Simulation summary

When Sc₂TiO₅ in Cmcm, no. 63 (temperature: 300) is calculated with Boltzmann equation in PET-MAD, on a structure that the potential relaxed and DFT didn't, the mean lattice thermal conductivity κ_L at 300 K (BTE, machine learning potential) is 6.94 W/(m·K), the largest eigenvalue of the κ_l tensor at 300 K (MLIP + BTE) is 8.68 W/(m·K), the lattice contribution to the thermal conductivity at 300 K, minimized over direction (Boltzmann equation, ML interatomic potential) is 6.01 W/(m·K), the MLIP-based Boltzmann-transport lattice thermal conductivity anisotropy (highest/lowest direction) at 300 K is 1.44, the direction-averaged LTC in the isotopically pure limit at 300 K (MLP-based phonon BTE) is 6.95 W/(m·K) and the MLIP-BTE average phonon linewidth normalized by frequency at 300 K is 3.09 %.
Measurements on MgCO3 (R-3c) find a thermal conductivity of 5.83 W/(m K) (magnesite, polycrystal, 298 K). When MgCO₃ in R-3c, no. 167 (temperature: 300, grain: 20) is calculated with Boltzmann equation in PET-OMat, on a structure that the potential relaxed and DFT didn't, the mean lattice thermal conductivity κ_L at 300 K (BTE, machine learning potential) is 14.83 W/(m·K), the largest eigenvalue of the κ_l tensor at 300 K (MLIP + BTE) is 14.90 W/(m·K), the lattice contribution to the thermal conductivity at 300 K, minimized over direction (Boltzmann equation, ML interatomic potential) is 14.79 W/(m·K), the MLIP-based Boltzmann-transport lattice thermal conductivity anisotropy (highest/lowest direction) at 300 K is 1.01, the direction-averaged LTC in the isotopically pure limit at 300 K (MLP-based phonon BTE) is 15.20 W/(m·K) and the MLIP-BTE average phonon linewidth normalized by frequency at 300 K is 1.10 %.
We ran Boltzmann equation in PET-OMat, on a structure that the potential relaxed and DFT didn't on Ca₂Mn₃O₈ in C2/m, no. 12 (temperature: 300) (remark: without scattering by spins) and found that its mean lattice thermal conductivity κ_L at 300 K (BTE, machine learning potential) is 13.31 W/(m·K), its largest eigenvalue of the κ_l tensor at 300 K (MLIP + BTE) is 16.05 W/(m·K), its lattice contribution to the thermal conductivity at 300 K, minimized over direction (Boltzmann equation, ML interatomic potential) is 8.88 W/(m·K), its MLIP-based Boltzmann-transport lattice thermal conductivity anisotropy (highest/lowest direction) at 300 K is 1.81, its direction-averaged LTC in the isotopically pure limit at 300 K (MLP-based phonon BTE) is 13.41 W/(m·K) and its lattice thermal conductivity κ_a at 300 K (Boltzmann transport, ML potential) is 9.37 W/(m·K).
We ran Boltzmann equation in PET-OMat, on a structure that the potential relaxed and DFT didn't on Cu3Mo2O8(OH)2 in P-1 (temperature: 300) (remark: without scattering by spins) and found that its mean lattice thermal conductivity κ_L at 300 K (BTE, machine learning potential) is 1.47 W/(m·K), its largest eigenvalue of the κ_l tensor at 300 K (MLIP + BTE) is 2.07 W/(m·K), its lattice contribution to the thermal conductivity at 300 K, minimized over direction (Boltzmann equation, ML interatomic potential) is 0.98 W/(m·K), its MLIP-based Boltzmann-transport lattice thermal conductivity anisotropy (highest/lowest direction) at 300 K is 2.12, its direction-averaged LTC in the isotopically pure limit at 300 K (MLP-based phonon BTE) is 1.48 W/(m·K) and its lattice thermal conductivity κ_a at 300 K (Boltzmann transport, ML potential) is 1.57 W/(m·K).
We ran Boltzmann equation in PET-OMat, on a structure that the potential relaxed and DFT didn't on tetragonal Sr₂NiWO₆ (temperature: 300) (remark: without scattering by spins) and found that its mean lattice thermal conductivity κ_L at 300 K (BTE, machine learning potential) is 1.95 W/(m·K), its largest eigenvalue of the κ_l tensor at 300 K (MLIP + BTE) is 2.43 W/(m·K), its lattice contribution to the thermal conductivity at 300 K, minimized over direction (Boltzmann equation, ML interatomic potential) is 1.70 W/(m·K), its MLIP-based Boltzmann-transport lattice thermal conductivity anisotropy (highest/lowest direction) at 300 K is 1.43, its direction-averaged LTC in the isotopically pure limit at 300 K (MLP-based phonon BTE) is 1.95 W/(m·K) and its lattice thermal conductivity κ_a at 300 K (Boltzmann transport, ML potential) is 1.70 W/(m·K).
When Cd2Ta2O7 in Fd-3m (temperature: 300) is calculated with Boltzmann equation in PET-MAD, on a structure that the potential relaxed and DFT didn't, the mean lattice thermal conductivity κ_L at 300 K (BTE, machine learning potential) is 2.50 W/(m·K), the largest eigenvalue of the κ_l tensor at 300 K (MLIP + BTE) is 2.50 W/(m·K), the lattice contribution to the thermal conductivity at 300 K, minimized over direction (Boltzmann equation, ML interatomic potential) is 2.50 W/(m·K), the MLIP-based Boltzmann-transport lattice thermal conductivity anisotropy (highest/lowest direction) at 300 K is 1.00, the direction-averaged LTC in the isotopically pure limit at 300 K (MLP-based phonon BTE) is 2.51 W/(m·K) and the MLIP-BTE average phonon linewidth normalized by frequency at 300 K is 4.69 %.
When ZnIn₄P₄S in R3m, no. 160 (temperature: 300, grain: 20) is calculated with Boltzmann equation in PET-MAD, on a structure that the potential relaxed and DFT didn't, the mean lattice thermal conductivity κ_L at 300 K (BTE, machine learning potential) is 12.35 W/(m·K), the largest eigenvalue of the κ_l tensor at 300 K (MLIP + BTE) is 13.98 W/(m·K), the lattice contribution to the thermal conductivity at 300 K, minimized over direction (Boltzmann equation, ML interatomic potential) is 11.54 W/(m·K), the MLIP-based Boltzmann-transport lattice thermal conductivity anisotropy (highest/lowest direction) at 300 K is 1.21, the direction-averaged LTC in the isotopically pure limit at 300 K (MLP-based phonon BTE) is 12.45 W/(m·K) and the MLIP-BTE average phonon linewidth normalized by frequency at 300 K is 1.37 %.
We ran Boltzmann equation in PET-MAD, on a structure that the potential relaxed and DFT didn't on K₂TiGeO₅ in P4/nmm, no. 129 (temperature: 300) and found that its mean lattice thermal conductivity κ_L at 300 K (BTE, machine learning potential) is 2.79 W/(m·K), its largest eigenvalue of the κ_l tensor at 300 K (MLIP + BTE) is 3.11 W/(m·K), its lattice contribution to the thermal conductivity at 300 K, minimized over direction (Boltzmann equation, ML interatomic potential) is 2.15 W/(m·K), its MLIP-based Boltzmann-transport lattice thermal conductivity anisotropy (highest/lowest direction) at 300 K is 1.45, its direction-averaged LTC in the isotopically pure limit at 300 K (MLP-based phonon BTE) is 2.81 W/(m·K) and its MLIP-BTE average phonon linewidth normalized by frequency at 300 K is 3.58 %.